Relaxed structures from a DFT study of Ge on Al's site at the threading edge (a-type) dislocation in AlN (P63mc)

They can include metastable forms and reference structures, such as a clean host or a free molecule. Learned potentials proposed many of the starting structures, and made any amorphous part.

The defect in the dipole's cell (Al339GeN340, charge -1), relaxed in r2SCAN:
680
Lattice="26.4386 0 -0.0002 1.6211 26.9622 -0.0001 0 0 9.9566" pbc="T T T"
Ge 24.284 21.707 0.042
N 6.074 8.886 1.843
N 8.924 9.109 1.824
N 22.103 16.185 1.82
N 20.702 18.913 1.828
N 19.001 0.118 1.898
N 22.256 0.148 1.902
N 15.712 0.247 1.898
N 25.586 0.324 1.897
N 12.391 0.446 1.896
N 2.46 0.494 1.897
N 5.773 0.659 1.9
N 9.067 0.692 1.904
N 17.421 2.827 1.896
N 20.63 2.791 1.895
N 23.855 2.846 1.897
N 0.696 2.995 1.896
N 14.165 2.964 1.9
N 4.005 3.174 1.899
N 10.839 3.187 1.892
N 7.377 3.387 1.909
N 19.076 5.48 1.891
N 22.219 5.479 1.89
N 15.938 5.565 1.893
N 25.386 5.562 1.892
N 2.149 5.726 1.896
N 12.787 5.734 1.884
N 5.378 5.963 1.903
N 8.542 6.448 1.89
N 17.612 8.225 1.883
N 20.652 8.167 1.882
N 23.7 8.21 1.881
N 26.724 8.35 1.881
N 14.605 8.371 1.886
N 3.244 8.573 1.876
N 11.647 8.555 1.88
N 19.161 10.896 1.873
N 22.146 10.882 1.871
N 16.207 11.045 1.879
N 25.116 11.004 1.873
N 1.599 11.237 1.877
N 13.284 11.248 1.881
N 4.497 11.484 1.866
N 10.443 11.586 1.863
N 7.422 11.675 1.854
N 20.647 13.553 1.857
N 23.602 13.635 1.86
N 17.721 13.705 1.87
N 14.817 13.937 1.878
N 26.492 13.916 1.875
N 2.979 14.125 1.872
N 11.925 14.19 1.874
N 5.928 14.294 1.869
N 8.94 14.312 1.87
N 19.215 16.327 1.851
N 16.343 16.616 1.874
N 24.94 16.6 1.873
N 1.453 16.779 1.871
N 13.428 16.837 1.877
N 4.42 16.936 1.874
N 7.434 17.002 1.876
N 10.451 16.969 1.877
N 17.949 19.27 1.863
N 23.252 19.259 1.869
N 26.278 19.418 1.863
N 15.023 19.483 1.876
N 2.848 19.566 1.878
N 12.02 19.621 1.881
N 5.903 19.665 1.882
N 8.969 19.684 1.882
N 20.281 21.739 1.899
N 16.974 22.019 1.892
N 24.468 22.004 1.884
N 27.571 22.14 1.892
N 13.764 22.216 1.89
N 4.283 22.274 1.889
N 7.441 22.346 1.889
N 10.596 22.326 1.89
N 22.257 24.364 1.905
N 18.89 24.489 1.9
N 25.673 24.64 1.897
N 15.556 24.718 1.894
N 2.536 24.801 1.895
N 5.803 24.943 1.895
N 12.27 24.922 1.896
N 9.041 25.003 1.896
Al 22.108 17.904 2.424
Al 24.814 18.444 2.444
Al 21.656 20.424 2.431
Al 26.013 21.191 2.443
Al 24.054 23.671 2.442
Al 19.022 1.927 2.475
Al 15.771 2.044 2.477
Al 22.248 1.952 2.476
Al 25.527 2.105 2.477
Al 12.48 2.219 2.484
Al 2.387 2.278 2.478
Al 5.724 2.465 2.476
Al 9.072 2.519 2.479
Al 17.488 4.626 2.479
Al 20.646 4.588 2.478
Al 23.82 4.643 2.478
Al 0.589 4.781 2.479
Al 14.333 4.755 2.486
Al 3.83 4.961 2.477
Al 7.164 5.212 2.472
Al 19.116 7.275 2.48
Al 22.189 7.274 2.479
Al 16.064 7.363 2.484
Al 25.257 7.356 2.481
Al 1.851 7.513 2.482
Al 13.049 7.524 2.493
Al 4.803 7.725 2.48
Al 10.044 7.807 2.493
Al 7.573 8.057 2.457
Al 17.646 10.016 2.48
Al 20.652 9.956 2.477
Al 23.665 10.001 2.477
Al 26.645 10.146 2.478
Al 14.682 10.171 2.482
Al 3.133 10.37 2.475
Al 11.742 10.383 2.475
Al 6.019 10.64 2.473
Al 8.907 10.794 2.471
Al 19.152 12.675 2.473
Al 22.146 12.661 2.47
Al 16.208 12.838 2.477
Al 25.117 12.793 2.473
Al 1.58 13.041 2.473
Al 13.292 13.057 2.475
Al 4.498 13.261 2.475
Al 10.405 13.341 2.48
Al 7.433 13.419 2.478
Al 20.634 15.311 2.461
Al 23.621 15.408 2.463
Al 17.709 15.488 2.471
Al 14.821 15.741 2.475
Al 26.472 15.728 2.466
Al 2.974 15.913 2.474
Al 11.907 15.968 2.479
Al 5.938 16.063 2.478
Al 8.934 16.082 2.479
Al 19.245 18.093 2.456
Al 16.424 18.418 2.471
Al 1.373 18.569 2.468
Al 13.486 18.625 2.476
Al 4.393 18.717 2.475
Al 7.437 18.782 2.477
Al 10.478 18.751 2.477
Al 18.507 21 2.451
Al 2.732 21.347 2.47
Al 15.308 21.255 2.466
Al 5.873 21.449 2.474
Al 12.148 21.404 2.472
Al 9.009 21.468 2.475
Al 20.534 23.539 2.46
Al 17.163 23.796 2.467
Al 27.362 23.907 2.466
Al 13.867 24.003 2.47
Al 4.198 24.056 2.472
Al 7.429 24.136 2.474
Al 10.636 24.117 2.473
Al 22.254 26.198 2.469
Al 18.954 26.294 2.471
Al 25.585 26.402 2.47
Al 15.633 26.503 2.474
Al 2.46 26.578 2.475
Al 5.766 26.735 2.474
Al 12.303 26.722 2.473
Al 9.043 26.806 2.473
Al 11.314 4.832 2.58
N 7.524 8.025 4.319
N 6.018 10.623 4.346
N 8.899 10.772 4.325
N 20.623 15.279 4.336
N 23.644 15.367 4.341
N 22.119 17.844 4.291
N 19.247 18.07 4.322
N 24.841 18.391 4.35
N 19.02 1.948 4.386
N 22.251 1.977 4.386
N 15.765 2.069 4.386
N 25.527 2.134 4.384
N 2.386 2.306 4.386
N 12.466 2.26 4.389
N 5.726 2.492 4.394
N 9.076 2.55 4.399
N 17.487 4.636 4.381
N 20.646 4.599 4.38
N 23.819 4.656 4.38
N 0.584 4.796 4.38
N 14.322 4.771 4.382
N 11.183 4.946 4.358
N 3.818 4.973 4.383
N 7.148 5.216 4.392
N 19.115 7.271 4.373
N 22.187 7.271 4.372
N 16.065 7.354 4.374
N 25.251 7.351 4.37
N 1.834 7.499 4.367
N 13.062 7.507 4.371
N 4.767 7.697 4.36
N 10.076 7.721 4.368
N 20.649 9.944 4.365
N 17.637 10 4.367
N 23.669 9.986 4.364
N 26.654 10.126 4.365
N 14.674 10.151 4.37
N 3.139 10.347 4.364
N 11.734 10.351 4.372
N 22.149 12.64 4.354
N 19.138 12.653 4.357
N 16.191 12.816 4.364
N 25.137 12.764 4.358
N 1.598 13.015 4.364
N 13.275 13.031 4.37
N 4.511 13.243 4.359
N 10.39 13.319 4.356
N 7.437 13.402 4.351
N 17.695 15.467 4.354
N 14.806 15.717 4.367
N 26.492 15.696 4.359
N 2.989 15.895 4.363
N 11.895 15.95 4.365
N 5.947 16.051 4.362
N 8.932 16.07 4.363
N 16.427 18.395 4.363
N 1.382 18.556 4.364
N 13.485 18.612 4.37
N 4.399 18.711 4.369
N 10.479 18.745 4.37
N 7.44 18.779 4.37
N 21.684 20.509 4.364
N 18.521 21.009 4.38
N 26.023 21.181 4.353
N 15.315 21.259 4.381
N 2.73 21.352 4.376
N 12.152 21.408 4.379
N 5.874 21.456 4.378
N 9.012 21.474 4.378
N 20.536 23.574 4.389
N 24.027 23.729 4.367
N 17.164 23.822 4.384
N 27.362 23.936 4.386
N 13.866 24.024 4.384
N 4.2 24.077 4.384
N 10.636 24.132 4.383
N 7.432 24.153 4.383
N 22.254 26.23 4.392
N 18.95 26.324 4.387
N 25.582 26.441 4.384
N 15.628 26.535 4.386
N 2.462 26.611 4.386
N 12.3 26.749 4.389
N 5.77 26.762 4.388
N 9.045 26.829 4.389
Al 12.763 5.734 4.947
Al 5.351 5.972 4.947
Al 8.501 6.519 4.932
Al 8.904 9.061 4.942
Al 24.947 16.572 4.949
Al 20.765 18.888 4.918
Al 20.313 21.74 4.941
Al 19.003 0.136 4.961
Al 22.261 0.171 4.963
Al 15.713 0.269 4.961
Al 25.582 0.347 4.968
Al 2.456 0.519 4.966
Al 12.391 0.476 4.961
Al 5.77 0.68 4.963
Al 9.063 0.71 4.961
Al 17.423 2.841 4.962
Al 20.634 2.804 4.964
Al 23.857 2.865 4.963
Al 0.691 3.015 4.963
Al 14.166 2.983 4.957
Al 3.997 3.196 4.961
Al 10.841 3.244 4.951
Al 7.369 3.407 4.958
Al 19.078 5.485 4.964
Al 22.22 5.486 4.964
Al 15.941 5.569 4.962
Al 25.382 5.57 4.961
Al 2.135 5.733 4.957
Al 17.612 8.219 4.967
Al 20.652 8.165 4.966
Al 23.7 8.207 4.965
Al 26.721 8.341 4.965
Al 14.605 8.361 4.969
Al 11.634 8.527 4.963
Al 3.234 8.555 4.965
Al 6.063 8.864 4.954
Al 19.156 10.886 4.967
Al 22.15 10.874 4.965
Al 16.198 11.031 4.967
Al 25.126 10.991 4.965
Al 1.608 11.219 4.963
Al 13.271 11.226 4.966
Al 4.505 11.467 4.962
Al 10.419 11.555 4.965
Al 7.425 11.652 4.961
Al 20.645 13.54 4.962
Al 23.615 13.619 4.961
Al 17.713 13.692 4.963
Al 14.803 13.916 4.965
Al 26.506 13.897 4.958
Al 2.99 14.109 4.964
Al 11.906 14.167 4.968
Al 5.935 14.279 4.965
Al 8.933 14.298 4.965
Al 22.112 16.169 4.952
Al 19.222 16.319 4.956
Al 16.341 16.596 4.962
Al 1.454 16.766 4.963
Al 13.421 16.818 4.968
Al 4.424 16.925 4.967
Al 7.434 16.994 4.967
Al 10.446 16.958 4.968
Al 23.238 19.143 4.981
Al 17.991 19.244 4.964
Al 26.254 19.401 4.969
Al 15.043 19.466 4.969
Al 2.838 19.56 4.968
Al 12.027 19.613 4.969
Al 5.899 19.662 4.968
Al 8.97 19.681 4.968
Al 16.995 22.025 4.957
Al 24.54 22.08 5.035
Al 27.549 22.147 4.969
Al 13.773 22.222 4.964
Al 4.27 22.281 4.968
Al 10.598 22.332 4.966
Al 7.437 22.353 4.967
Al 22.261 24.392 4.962
Al 18.899 24.509 4.959
Al 15.562 24.738 4.962
Al 25.667 24.666 4.978
Al 2.528 24.821 4.968
Al 12.27 24.937 4.963
Al 5.798 24.96 4.966
Al 9.039 25.017 4.964
N 6.073 8.885 6.821
N 8.924 9.109 6.802
N 22.146 10.882 6.849
N 4.497 11.483 6.845
N 10.443 11.586 6.842
N 7.422 11.675 6.832
N 20.647 13.553 6.836
N 23.602 13.635 6.838
N 17.722 13.706 6.847
N 5.928 14.294 6.847
N 8.94 14.312 6.848
N 22.103 16.188 6.808
N 19.215 16.329 6.828
N 24.945 16.592 6.844
N 1.454 16.777 6.849
N 20.707 18.901 6.768
N 17.951 19.271 6.845
N 26.278 19.409 6.842
N 24.438 21.966 6.803
N 19.002 0.115 6.878
N 22.257 0.145 6.878
N 15.712 0.247 6.876
N 25.581 0.317 6.878
N 12.391 0.446 6.874
N 2.459 0.492 6.875
N 5.773 0.659 6.878
N 9.066 0.692 6.882
N 17.421 2.826 6.875
N 20.631 2.79 6.873
N 23.855 2.845 6.875
N 0.694 2.992 6.875
N 14.165 2.964 6.878
N 4.004 3.173 6.877
N 10.839 3.187 6.87
N 7.377 3.386 6.888
N 19.076 5.479 6.869
N 22.219 5.478 6.869
N 15.938 5.565 6.871
N 25.386 5.561 6.871
N 2.148 5.725 6.875
N 12.787 5.734 6.863
N 5.378 5.963 6.881
N 8.541 6.448 6.868
N 17.613 8.225 6.862
N 20.652 8.167 6.86
N 23.7 8.21 6.86
N 26.724 8.349 6.86
N 14.605 8.371 6.864
N 3.244 8.572 6.854
N 11.647 8.555 6.859
N 19.161 10.896 6.851
N 16.207 11.045 6.857
N 25.116 11.004 6.851
N 1.599 11.236 6.855
N 13.284 11.248 6.859
N 14.817 13.937 6.857
N 26.494 13.914 6.852
N 2.979 14.124 6.85
N 11.925 14.19 6.853
N 16.343 16.616 6.852
N 13.428 16.837 6.855
N 4.421 16.936 6.853
N 7.434 17.002 6.854
N 10.451 16.969 6.855
N 23.269 19.234 6.852
N 15.024 19.483 6.854
N 2.848 19.565 6.855
N 12.02 19.621 6.859
N 5.902 19.664 6.859
N 8.969 19.684 6.86
N 20.262 21.746 6.852
N 16.969 22.021 6.86
N 27.557 22.133 6.854
N 13.763 22.217 6.866
N 4.278 22.272 6.864
N 7.44 22.345 6.867
N 10.595 22.326 6.867
N 22.256 24.355 6.886
N 18.888 24.489 6.877
N 25.661 24.622 6.882
N 15.555 24.718 6.872
N 2.534 24.797 6.872
N 5.802 24.942 6.872
N 12.27 24.922 6.873
N 9.04 25.003 6.874
Al 7.573 8.057 7.435
Al 8.907 10.794 7.45
Al 22.147 12.661 7.449
Al 20.633 15.312 7.444
Al 23.624 15.407 7.445
Al 17.71 15.489 7.449
Al 26.476 15.724 7.449
Al 22.106 17.908 7.432
Al 19.252 18.095 7.437
Al 21.57 20.428 7.432
Al 18.49 21.007 7.433
Al 25.998 21.181 7.44
Al 15.305 21.256 7.442
Al 12.147 21.404 7.45
Al 20.525 23.537 7.443
Al 17.16 23.796 7.445
Al 27.363 23.898 7.449
Al 13.866 24.003 7.448
Al 22.257 26.191 7.45
Al 18.954 26.294 7.449
Al 19.023 1.925 7.454
Al 22.249 1.949 7.455
Al 15.771 2.044 7.456
Al 25.525 2.101 7.458
Al 12.48 2.219 7.462
Al 2.386 2.277 7.456
Al 5.724 2.464 7.454
Al 9.072 2.519 7.457
Al 17.488 4.626 7.458
Al 20.646 4.587 7.457
Al 23.82 4.641 7.457
Al 0.588 4.779 7.458
Al 14.333 4.755 7.464
Al 3.83 4.961 7.456
Al 7.163 5.212 7.45
Al 19.117 7.275 7.459
Al 22.189 7.273 7.458
Al 16.064 7.363 7.463
Al 25.257 7.356 7.459
Al 1.851 7.513 7.461
Al 13.049 7.524 7.471
Al 4.803 7.725 7.458
Al 10.044 7.807 7.471
Al 17.646 10.016 7.458
Al 20.652 9.956 7.455
Al 23.665 10.001 7.455
Al 26.645 10.146 7.456
Al 14.682 10.171 7.46
Al 3.133 10.37 7.454
Al 11.742 10.383 7.453
Al 6.019 10.64 7.451
Al 19.152 12.675 7.452
Al 16.208 12.839 7.455
Al 25.118 12.793 7.452
Al 1.581 13.04 7.452
Al 13.293 13.057 7.454
Al 4.498 13.261 7.454
Al 10.405 13.341 7.458
Al 7.433 13.419 7.456
Al 14.821 15.741 7.453
Al 2.975 15.912 7.453
Al 11.907 15.968 7.458
Al 5.939 16.063 7.456
Al 8.934 16.082 7.458
Al 16.425 18.417 7.451
Al 24.832 18.423 7.455
Al 1.377 18.567 7.45
Al 13.486 18.625 7.455
Al 4.393 18.718 7.454
Al 7.437 18.782 7.455
Al 10.478 18.751 7.456
Al 2.724 21.347 7.451
Al 5.871 21.449 7.452
Al 9.008 21.468 7.452
Al 24.032 23.617 7.456
Al 4.197 24.054 7.451
Al 7.429 24.136 7.452
Al 10.635 24.117 7.451
Al 25.578 26.388 7.462
Al 15.633 26.504 7.452
Al 2.459 26.575 7.455
Al 5.766 26.734 7.452
Al 12.303 26.722 7.451
Al 9.043 26.806 7.452
Al 11.314 4.832 7.559
N 11.183 4.947 9.336
N 22.187 7.27 9.35
N 25.251 7.35 9.349
N 1.834 7.498 9.346
N 13.062 7.507 9.349
N 4.767 7.697 9.338
N 10.076 7.721 9.346
N 7.524 8.025 9.297
N 20.65 9.945 9.343
N 17.639 10.001 9.345
N 23.669 9.987 9.342
N 26.654 10.125 9.343
N 14.674 10.15 9.348
N 3.139 10.346 9.343
N 6.018 10.622 9.324
N 8.899 10.772 9.304
N 22.15 12.643 9.333
N 19.142 12.658 9.335
N 16.192 12.815 9.342
N 25.136 12.765 9.336
N 1.598 13.013 9.343
N 13.275 13.031 9.348
N 4.512 13.241 9.337
N 10.39 13.319 9.335
N 7.437 13.402 9.329
N 20.635 15.295 9.315
N 23.648 15.372 9.32
N 17.695 15.464 9.332
N 14.807 15.716 9.345
N 26.494 15.693 9.341
N 2.992 15.891 9.341
N 11.895 15.949 9.343
N 5.948 16.05 9.34
N 8.932 16.07 9.341
N 22.164 17.898 9.288
N 19.247 18.063 9.305
N 16.423 18.394 9.34
N 24.869 18.379 9.337
N 1.405 18.548 9.342
N 13.483 18.611 9.348
N 4.407 18.711 9.347
N 10.479 18.744 9.349
N 7.443 18.778 9.348
N 21.463 20.484 9.306
N 26.123 21.184 9.336
N 19.022 1.943 9.365
N 22.252 1.967 9.365
N 15.765 2.07 9.364
N 25.523 2.123 9.363
N 2.386 2.306 9.364
N 12.465 2.261 9.367
N 5.726 2.493 9.372
N 9.076 2.55 9.378
N 17.488 4.634 9.359
N 20.647 4.596 9.358
N 23.819 4.652 9.358
N 0.582 4.792 9.359
N 14.323 4.771 9.36
N 3.818 4.973 9.361
N 7.148 5.217 9.37
N 19.116 7.27 9.351
N 16.066 7.354 9.352
N 11.735 10.351 9.35
N 18.461 21.023 9.359
N 15.299 21.261 9.358
N 2.753 21.356 9.355
N 12.148 21.409 9.357
N 5.882 21.457 9.355
N 9.013 21.474 9.356
N 20.513 23.567 9.372
N 24.017 23.642 9.379
N 17.154 23.826 9.363
N 27.376 23.935 9.364
N 13.863 24.026 9.363
N 4.205 24.079 9.362
N 10.636 24.133 9.361
N 7.434 24.154 9.362
N 22.258 26.211 9.371
N 18.948 26.325 9.366
N 25.574 26.401 9.37
N 15.626 26.538 9.364
N 2.464 26.61 9.364
N 5.771 26.763 9.366
N 9.045 26.83 9.367
N 12.3 26.75 9.368
Al 19.005 0.129 9.938
Al 22.264 0.154 9.942
Al 15.713 0.27 9.939
Al 25.574 0.329 9.943
Al 2.456 0.518 9.943
Al 12.39 0.477 9.94
Al 5.771 0.681 9.941
Al 9.063 0.711 9.94
Al 17.425 2.839 9.94
Al 20.636 2.799 9.942
Al 23.856 2.86 9.941
Al 0.688 3.01 9.941
Al 14.166 2.984 9.936
Al 3.996 3.196 9.939
Al 10.841 3.244 9.929
Al 7.369 3.408 9.936
Al 19.079 5.483 9.943
Al 22.22 5.485 9.942
Al 15.941 5.568 9.94
Al 25.381 5.569 9.939
Al 2.133 5.731 9.935
Al 12.763 5.734 9.925
Al 5.35 5.972 9.925
Al 8.501 6.519 9.91
Al 17.613 8.219 9.945
Al 20.653 8.165 9.944
Al 23.699 8.207 9.943
Al 26.72 8.341 9.943
Al 14.605 8.361 9.947
Al 11.634 8.527 9.942
Al 3.234 8.553 9.943
Al 6.063 8.864 9.932
Al 8.904 9.061 9.92
Al 19.158 10.889 9.945
Al 22.15 10.876 9.943
Al 16.198 11.03 9.946
Al 25.125 10.992 9.943
Al 1.608 11.218 9.941
Al 13.271 11.226 9.945
Al 4.505 11.466 9.941
Al 10.419 11.555 9.943
Al 7.425 11.652 9.939
Al 20.65 13.55 9.94
Al 23.615 13.625 9.939
Al 17.713 13.691 9.942
Al 14.804 13.916 9.943
Al 26.505 13.897 9.937
Al 2.99 14.107 9.942
Al 11.906 14.167 9.946
Al 5.935 14.279 9.943
Al 8.934 14.298 9.943
Al 22.127 16.205 9.92
Al 19.221 16.317 9.934
Al 16.342 16.595 9.94
Al 24.947 16.587 9.929
Al 1.457 16.763 9.941
Al 13.421 16.817 9.946
Al 4.425 16.925 9.944
Al 7.434 16.994 9.945
Al 10.447 16.957 9.946
Al 20.766 18.881 9.921
Al 17.988 19.247 9.937
Al 23.279 19.355 9.894
Al 26.277 19.401 9.934
Al 15.041 19.467 9.946
Al 2.847 19.564 9.945
Al 12.026 19.613 9.947
Al 5.903 19.663 9.946
Al 8.971 19.681 9.947
Al 20.24 21.729 9.928
Al 16.968 22.03 9.942
Al 13.766 22.224 9.943
Al 4.281 22.283 9.946
Al 10.597 22.333 9.945
Al 7.441 22.353 9.945
Al 22.257 24.362 9.94
Al 18.891 24.511 9.938
Al 15.557 24.742 9.941
Al 2.53 24.822 9.946
Al 12.269 24.939 9.942
Al 5.801 24.962 9.944
Al 9.04 25.018 9.943
Al 27.569 22.153 9.955
Al 25.648 24.588 9.952
